Computed values

Crystal  Symmetry  System  Method  Remark  Result  observed
LiKPb2Cl6  R3  on the lattice of LiAgPb2Cl6  DFT (PBEsol)  -  onset of strong absorption (10 per μm) 3.737 eV; reflectance at 589 nm 14.44 %; refractive index at 589 nm 2.226; extinction coefficient at 589 nm 0.000; refractive index at 193 nm 1.401; extinction coefficient at 193 nm 1.092  -
InBi2O4F  C2/m, No. 12  (001) in-plane biaxial strain of +1.6%, no out-of-plane cell relaxation  r2SCAN meta-GGA  -  onset of strong absorption (10 per μm) 3.721 eV; reflectance at 589 nm 17.66 %; refractive index at 589 nm 2.450; extinction coefficient at 589 nm 0.000; refractive index at 193 nm 2.361; extinction coefficient at 193 nm 1.521  -
chalcopyrite ZnSnP2  I-42d  +1% biaxial strain in the (001) plane  r2SCAN meta-GGA  -  onset of strong absorption (10 per μm) 2.167 eV; reflectance at 589 nm 36.71 %; refractive index at 589 nm 4.038; extinction coefficient at 589 nm 0.374; refractive index at 193 nm 1.480; extinction coefficient at 193 nm 2.543  -
MgMoN2  P63mc  -  DFT (PBEsol)  -  onset of strong absorption (10 per μm) 1.429 eV; reflectance at 589 nm 38.26 %; refractive index at 589 nm 4.057; extinction coefficient at 589 nm 0.844; refractive index at 193 nm 2.002; extinction coefficient at 193 nm 2.370  -
beta-SnS  Cmcm  +1.6% uniaxial strain along [010], other dimensions held  SCAN  -  onset of strong absorption (10 per μm) 1.491 eV; reflectance at 589 nm 49.46 %; refractive index at 589 nm 5.136; extinction coefficient at 589 nm 1.732; refractive index at 193 nm 1.254; extinction coefficient at 193 nm 2.097  unstrained SnS (orthorhombic): refractive index 3.6 (single crystal, infrared, extrapolated to zero wavelength, excluding lattice and free-carrier parts, infrared reflection)
Sb2S3  R-3c  -  DFT (PBEsol)  doubtful: it relaxed to a cell whose proportions differ from the given one's by over 8%  onset of strong absorption (10 per μm) 1.267 eV; reflectance at 589 nm 50.85 %; refractive index at 589 nm 4.661; extinction coefficient at 589 nm 2.427; refractive index at 193 nm 1.282; extinction coefficient at 193 nm 1.789  Sb2S3 (amorphous): refractive index 2.943 (at 800 nm, ellipsometry)
B20 RuGe  P213, No. 198  uniaxial strain ∥ [001]: +1.5%  DFT (PBEsol)  -  onset of strong absorption (10 per μm) 0.311 eV; reflectance at 589 nm 53.08 %; refractive index at 589 nm 4.312; extinction coefficient at 589 nm 2.922; refractive index at 193 nm 2.329; extinction coefficient at 193 nm 2.922  -
CdZnMg2O4  P1, No. 1  Cm ordering  r2SCAN meta-GGA  -  onset of strong absorption (10 per μm) 3.749 eV; reflectance at 589 nm 11.65 %; refractive index at 589 nm 2.036; extinction coefficient at 589 nm 0.000; refractive index at 193 nm 2.091; extinction coefficient at 193 nm 0.668  -
InCuBa2O3S  P4/nmm, No. 129  [110]–[001] shear strain: +1.5%  HSE06 hybrid DFT  -  onset of strong absorption (10 per μm) 3.652 eV; reflectance at 589 nm 16.47 %; refractive index at 589 nm 2.361; extinction coefficient at 589 nm 0.099; refractive index at 193 nm 2.468; extinction coefficient at 193 nm 0.782  -
ZnCd2Mg2Se5  Imm2, No. 44  constrained to the Mg2Cd2ZnS5 lattice  r2SCAN0  -  onset of strong absorption (10 per μm) 4.698 eV; reflectance at 589 nm 14.51 %; refractive index at 589 nm 2.231; extinction coefficient at 589 nm 0.000; refractive index at 193 nm 2.873; extinction coefficient at 193 nm 0.805  -
LuYC3N6  Cm, No. 8  constrained to the YScC3N6 lattice  HSE06 hybrid DFT  -  onset of strong absorption (10 per μm) 5.022 eV; reflectance at 589 nm 13.42 %; refractive index at 589 nm 2.156; extinction coefficient at 589 nm 0.000; refractive index at 193 nm 2.614; extinction coefficient at 193 nm 1.054  -
Cu2BiSbS2Cl4  Amm2  -  DD-r2SCANH  -  onset of strong absorption (10 per μm) 2.293 eV; reflectance at 589 nm 26.98 %; refractive index at 589 nm 3.131; extinction coefficient at 589 nm 0.297; refractive index at 193 nm 2.404; extinction coefficient at 193 nm 2.093  -
VNaBr6  F-43m, No. 216  -  GW (G0W0 from r2SCAN)  -  onset of strong absorption (10 per μm) 2.058 eV; reflectance at 589 nm 37.80 %; refractive index at 589 nm 4.079; extinction coefficient at 589 nm 0.659; refractive index at 193 nm 1.578; extinction coefficient at 193 nm 1.180  -
Ga6Ca4O12S  I-43m, No. 217  -  r2SCAN meta-GGA  -  onset of strong absorption (10 per μm) 4.905 eV; reflectance at 589 nm 7.676 %; refractive index at 589 nm 1.766; extinction coefficient at 589 nm 0.000; refractive index at 193 nm 1.667; extinction coefficient at 193 nm 0.913  -
beta-molybdenum disilicide  -  uniaxial strain ∥ [11-20]: -1.5%  DFT (PBEsol)  -  onset of strong absorption (10 per μm) 1.229 eV; reflectance at 589 nm 55.62 %; refractive index at 589 nm 5.133; extinction coefficient at 589 nm 2.942; refractive index at 193 nm 2.159; extinction coefficient at 193 nm 3.687  unstrained MoSi2 (C11b, I4/mmm): refractive index 4.744 (single crystal, at 619.9 nm, in the basal plane, ellipsometry)
CdMg2O3  P2/m, No. 10  -  B1WC  -  onset of strong absorption (10 per μm) 4.370 eV; reflectance at 589 nm 9.446 %; refractive index at 589 nm 1.887; extinction coefficient at 589 nm 0.000; refractive index at 193 nm 2.109; extinction coefficient at 193 nm 0.492  -
NaSO4  P-1  -  HSE06 hybrid DFT  -  onset of strong absorption (10 per μm) 8.001 eV; reflectance at 589 nm 4.086 %; refractive index at 589 nm 1.507; extinction coefficient at 589 nm 0.000; refractive index at 193 nm 1.646; extinction coefficient at 193 nm 0.000  -
zinc metasilicate  Cmcm, No. 63  -  PBE0  -  onset of strong absorption (10 per μm) 6.906 eV; reflectance at 589 nm 8.537 %; refractive index at 589 nm 1.826; extinction coefficient at 589 nm 0.000; refractive index at 193 nm 2.086; extinction coefficient at 193 nm 0.081  ZnSiO3 (amorphous): refractive index 1.65 (at 589 nm)
Hf2SnS4Se2  P3m1  +1.5% biaxial strain in the (0001) plane  r2SCAN+D3(BJ)  -  onset of strong absorption (10 per μm) 2.188 eV; reflectance at 589 nm 32.79 %; refractive index at 589 nm 3.647; extinction coefficient at 589 nm 0.330; refractive index at 193 nm 2.448; extinction coefficient at 193 nm 1.867  -
ZnMg3S3Te  Pm, No. 6  -  mBJ  -  onset of strong absorption (10 per μm) 4.308 eV; reflectance at 589 nm 13.23 %; refractive index at 589 nm 2.143; extinction coefficient at 589 nm 0.000; refractive index at 193 nm 2.570; extinction coefficient at 193 nm 1.215  -
NiCaF6  R-3, No. 148  -  HSE06 hybrid DFT  -  onset of strong absorption (10 per μm) 4.567 eV; extinction coefficient at 589 nm 0.000; refractive index at 193 nm 2.033; extinction coefficient at 193 nm 0.002  -
TiLi2Ag2S4  I-42m, No. 121  uniaxial strain ∥ [001]: +1%  r2SCAN meta-GGA  -  onset of strong absorption (10 per μm) 2.509 eV; reflectance at 589 nm 24.28 %; refractive index at 589 nm 2.943; extinction coefficient at 589 nm 0.002; refractive index at 193 nm 2.047; extinction coefficient at 193 nm 0.953  -
LiCa2AgCl6  R3  at 2 GPa  r2SCAN meta-GGA  -  onset of strong absorption (10 per μm) 5.645 eV; reflectance at 589 nm 8.504 %; refractive index at 589 nm 1.823; extinction coefficient at 589 nm 0.000; refractive index at 193 nm 2.169; extinction coefficient at 193 nm 0.279  -
2H-tungsten ditelluride  P63/mmc, No. 194  at p = 4 GPa  DFT-LDA  -  onset of strong absorption (10 per μm) 1.387 eV; reflectance at 589 nm 47.84 %; refractive index at 589 nm 4.950; extinction coefficient at 589 nm 1.600; refractive index at 193 nm 1.632; extinction coefficient at 193 nm 2.216  -